the reaction RhF5* → RhF4* + F* on Al/Rh-terminated RhAl(110) | RPBE//rev-vdW-DF2 (remark: this method puts whole depositions too far uphill) | reaction energy with each species adsorbed separately: -1.50 eV
reaction TiCp(NH)Cl* → Ti(HCl)CpN* on N/Ti-terminated TiN(100) | RPBE//rev-vdW-DF2 (remark: this method puts whole depositions too far uphill) | reaction energy with each species adsorbed separately: 5.63 eV
the reaction CHC* → CH* + C* on Ru(10-11) | RPBE//rev-vdW-DF2 (remark: not checked against measurements) | reaction energy with each species adsorbed separately: -0.96 eV
amorphous Al2O3 with 7.2 F per nm², reaction F* + RuO4 → RuO4F* (bound by one of its O in the place of that F), 1.11 nm² cell | optB88-vdW//r²SCAN+rVV10 (remark: not checked against measurements; one patch of a glass that a learned potential made; the slab has a lower form) | ΔE_rxn (separated reactants → adsorbed products): -0.17 eV
clean InP(110), reaction Bi (adatom) + P (top layer) → Bi (top layer) + P (adatom) (an adatom's exchange into the top layer), 1.47 nm² cell | r²SCAN+rVV10 (remark: not checked against measurements) | reaction energy: 0.61 eV
surface reaction CH₃CH(CH₃)NCHCHNC(CH₃)CH₃_ads → CH₃CH(CH₃)NCHCHNC(CH₂)CH₃_ads + H_ads on CoAl(110), Al/Co termination | r²SCAN+rVV10//rev-vdW-DF2 (remark: not checked against measurements; the slab's lower magnetic state isn't used) | reaction energy with each species adsorbed separately: -0.87 eV
reaction MoH2(Cp)* → MoH(Cp)* + H* on Si-terminated tetragonal MoSi2(112) | RPBE//rev-vdW-DF2 (remark: this method puts whole depositions too far uphill) | reaction energy with each species adsorbed separately: -1.01 eV
reaction Me-amd* → CH3NC(CH3)NCH2* + H* on Al/Sc-terminated Al3Sc(111), Me-amd: N,N'-dimethylacetamidinate | optB88-vdW//rev-vdW-DF2 (remark: not checked against measurements) | reaction energy with each species adsorbed separately: -0.05 eV
a-La₂Si₂O₇, reaction Si-O + H2O → Si-OH + H-O of one molecule with one Si-O bond, at a representative 1.59 Å Si–O bond, with the attacked Si coordinated by 4 O, and the leaving O by 1 Si and 2 La at 95° and 119° to that bond | r²SCAN+rVV10 (remark: this method missed its lab check on reaction energies; a learned potential made the glass; other bonds change too; the search is unsure in glasses with a metal; the attacked bond doesn't fully break) | ΔE_rxn (vs. free molecule + empty glass, negative = favourable): 0.60 eV
β-Si₃N₄(0001) with NH₂ at 6.0 × 10¹⁴ cm⁻² and NH at 6.0 × 10¹⁴ cm⁻², reaction N-SiH2(NEt2)* + N → N-SiH2(NEtCHMe)* + NH (hydrogen abstraction by a radical; following N-H* + SiH2(NEt2)2 → N-SiH2(NEt2)* + HNEt2; the grafted Si is bonded to one NH of the surface), simulation box cross-sectional area: 1.50 nm2 | HSE06-D3(BJ)//r²SCAN+rVV10 (remark: not checked against measurements) | reaction energy after byproduct desorption, relative to the separated reactants: 0.34 eV | relative energy of the adsorbed product state before desorption (separated reactants = 0): 0.16 eV | energy of desorption of the volatile reaction product: 0.19 eV
the reaction AlH(CH3)Cl* → Al(CH3)Cl* + H* on Al/Ni-terminated NiAl(110) | r²SCAN+rVV10//rev-vdW-DF2 (remark: this method puts whole depositions too far uphill) | reaction energy with each species adsorbed separately: -0.12 eV
amorphous SiOC (9 at.% C, no H, modeled as Si₄₂C₁₀O₆₄), reaction Si-O + HF → Si-F + H-O of one molecule with one Si-O bond, single typical site: bond length 1.63 Å, Si under attack with 4 O neighbors, departing O with 2 Si neighbors and a bond angle of 134° | r²SCAN on r²SCAN+rVV10 geometries (remark: the same calculation in r2SCAN+rVV10 missed its lab check on reaction energies; the glass is a bond-switching model; the attacked bond doesn't fully break) | ΔE_rxn (vs. free molecule + empty glass, negative = favourable): 0.30 eV
a-SiO₂ slab with 4.1 surface OH per nm², reaction O-H* + MoCl5 → O-MoCl4* + HCl at a full inhibitor layer of butyl(dimethylamino)dimethylsilane (bound by SiMe2(nBu)(NMe2) + H* → SiC6H15* + C2H7N; 2.1 per nm²), 1.45 nm² of surface per supercell | rev-vdW-DF2//r²SCAN+rVV10 (remark: not checked against measurements; one patch of a glass that a learned potential made; the slab has a lower form) | ΔE_rxn (separated reactants → adsorbed products): 0.64 eV | net reaction energy with reactants and products at infinite separation: 0.37 eV
SiHCl(ads) → SiCl(ads) + H(ads) on the Ir(111) surface | RPBE//rev-vdW-DF2 (remark: not checked against measurements) | reaction energy with each species adsorbed separately: -0.88 eV
Rh(CH₂CHCHCH₂)* → Rh* + CH₂CHCHCH₂* on the Rh(111) surface | optB88-vdW//rev-vdW-DF2 (remark: this method puts whole depositions too far uphill) | reaction energy with each species adsorbed separately: 0.14 eV
elementary step Mo(acac)2* + O* → Mo(CH₃C(O)CHC(CH₂)O)(acac)* + OH* over Mo(321), acac: acetylacetonate | optB88-vdW//rev-vdW-DF2 (remark: this method puts whole depositions too far uphill) | reaction energy with each species adsorbed separately: 0.00 eV
reaction Al(CH3CH(CH3)O)* → Al* + CH3CH(CH3)O* on Al-terminated γ-TiAl(110) | optB88-vdW//rev-vdW-DF2 (remark: this method puts whole depositions too far uphill) | reaction energy with each species adsorbed separately: 0.38 eV
N₂* dissociation into 2 N* on the Co/Si-terminated CoSi₂(110) surface | RPBE//rev-vdW-DF2 (remark: not checked against measurements) | reaction energy with each species adsorbed separately: 0.55 eV
H-terminated Ge(001)-(2×1) except at the reaction site, reaction SiH2Cl* → SiH* + HCl(g) (elimination from an adsorbed fragment; the group's Cl leaves with one of its own H atoms) at the two atoms of one dimer (Ge-SiH2Cl and Ge-H), slab model with a 2.56 nm² lateral cell | r²SCAN+rVV10 (remark: not checked against measurements) | energy of reaction to the separated products: 2.80 eV | ΔE_r to the adsorbed product state, prior to desorption: 2.50 eV | desorption energy of the volatile product: 0.29 eV
otherwise H-passivated Si(001)-(2 × 1) surface, reaction Ga(C2H5)2* → GaH(C2H5)* + C2H4(g) (β-hydride elimination; the group's β H atom goes to the Ga atom that bore the alkyl) at the two atoms of one dimer (Si-Ga(C2H5)2 and Si-H), simulation box cross-sectional area: 2.36 nm2 | rev-vdW-DF2//r²SCAN+rVV10 (remark: not checked against measurements) | ΔE_rxn (to separated products): 1.35 eV
Si0.5Ge0.5(100)-(2×1), with one F on each dimer atom, etch step (*Ge)2(*GeF)SiF + H(g) → (*Ge)2SiHF + *GeF• (H• breaking the Si-Ge dimer bond, from the Si side), at a site where one Si atom starts bonded to F at 1.59, Ge at 2.38, Ge at 2.39, Ge at 2.46 Å, 1.22 nm² cell | rev-vdW-DF2//r²SCAN+rVV10 (remark: not checked against measurements; one random arrangement of the alloy) | ΔE_rxn (separated reactants → product): -1.95 eV
a-TiO₂ slab with 4.1 surface OH per nm², reaction [C4H9S]* + MoO2Cl2 → Cl* + [C4H9S]MoO2Cl at a full inhibitor layer of butanethiol (bound by BuSH + OH* → C4H9S* + H2O; 2.7 per nm²), 1.46 nm² of surface per supercell | r²SCAN+rVV10 (remark: not checked against measurements; in the adsorbed product the ligand only bridges to the surface; one patch of a glass that a learned potential made) | ΔE_rxn (separated reactants → adsorbed products): -1.35 eV
H₂O* → OH* + H* on the Si-terminated NiSi₂(111) surface | RPBE//rev-vdW-DF2 (remark: not checked against measurements) | reaction energy with each species adsorbed separately: -1.13 eV
carbon-doped oxide (SiCOH) with two CH3 for every three Si (amorphous Si₂₇C₁₈O₄₅H₅₄ model), reaction Si-CH3 + H2 → Si-H + CH4 of one molecule with one Si-CH3 bond, one bond chosen for a low TS, 1.83 Å long, coordination 3 O + 1 C at the attacked Si and 3 H + 1 Si at the leaving C, angles to the bond at that C 110°, 111°, 113° | rev-vdW-DF2 on r²SCAN+rVV10 geometries (remark: the same calculation in r2SCAN+rVV10 missed its lab check on reaction energies; the glass is a bond-switching model) | ΔE_rxn (vs. free molecule + empty glass, by-product removed to the gas phase, negative = favourable): -0.06 eV
native oxide of Co metal (wurtzite CoO(0001) model, 5.7 bridging OH groups per nm²), reaction MoCl5 → MoCl5* (between the inhibitors) at a full inhibitor layer of acetic acid (bound by AcOH + OH* → C2H3O2* + H2O; 5.7 per nm²), less one molecule per cell,, 1.40 nm² of surface per supercell | optB88-vdW//r²SCAN+rVV10 (remark: not checked against measurements; its electronic state is in doubt; this method nearly closes the oxide's gap) | ΔE_rxn (separated reactants → adsorbed products): -2.09 eV
SiH₂(ads) → SiH(ads) + H(ads) on the Co(0001) surface | r²SCAN+rVV10//rev-vdW-DF2 (remark: not checked against measurements) | reaction energy with each species adsorbed separately: -0.18 eV
surface reaction Ir(CH₂CHCH₂)₃_ads → Ir(CH₂CHCH₂)₂_ads + CH₂CHCH₂_ads at the Al/Ir-terminated (110) surface of IrAl | rev-vdW-DF2 (remark: this method puts whole depositions too far uphill; a bond is so stretched that an adsorbate may be little more than its pieces) | reaction energy with each species adsorbed separately: -2.77 eV
bare W(110), reaction Mo(MeCp)(CO)2(NO) → O* + C8H7MoNO2* (Mo(MeCp)(CO)2(NO) = dicarbonyl(methylcyclopentadienyl)(nitrosyl)molybdenum) at a full inhibitor layer of aniline (bound by aniline → C6H6N* + ½ H2; 2.0 per nm²), 1.48 nm² cell | rev-vdW-DF2//r²SCAN+rVV10 (remark: not checked against measurements) | ΔE_rxn (separated reactants → adsorbed products): -6.16 eV
SiI₃OH* → SiI₃* + OH* on Si-terminated tetragonal WSi₂(112) | rev-vdW-DF2 (remark: not checked against measurements) | reaction energy with each species adsorbed separately: -1.37 eV
clean (111) facet of Cu, reaction [C6H6N]* + RuCp2 → C5H5* + [C6H6N]Ru(C5H5) (RuCp2 = bis(cyclopentadienyl)ruthenium) at a full inhibitor layer of aniline (bound by aniline → C6H6N* + ½ H2; 5.4 per nm²), 1.48 nm² of surface per supercell | optB88-vdW//r²SCAN+rVV10 (remark: not checked against measurements; a surface atom is drawn up, over an unknown barrier) | net reaction energy with reactants and products at infinite separation: 3.30 eV
hydroxylated monoclinic HfO₂(1̄11) with 2.3×10¹⁴ cm⁻² terminal and 2.3×10¹⁴ cm⁻² bridging OH groups, reaction O-H* + HfCp2Cl2 → O-Hf(C5H5)2Cl* + HCl (first ligand exchange), slab model with a 1.31 nm² lateral cell | RPBE//r²SCAN+rVV10 (remark: not checked against measurements; the reference surface relaxed to a lower form; the surface rearranged as it relaxed) | net reaction energy including product desorption, from separated reactants to separated products: 0.56 eV | E(separated products, best site found) − E(separated reactants): 0.55 eV
Pt(CH₃)* -> Pt(CH₂)* + H* on PtSi(011) with Si termination, in the b < a < c setting | r²SCAN+rVV10//rev-vdW-DF2 (remark: this method puts whole depositions too far uphill) | reaction energy with each species adsorbed separately: -0.05 eV